{"compound": "orthorhombic Ba4ZnO", "space_group": "No. 63", "method": "r2SCAN meta-GGA", "volume [A^3/atom]": 44.9}